Calculated properties

Formula  Space group  Functional  Distance to the next valence band [eV]
FrK2O8P2Sc  P-3m1, #164  DFT-r2SCAN  0.00
C6Cl2N2S2Se2  P21/c, #14  r²SCAN+rVV10  0.00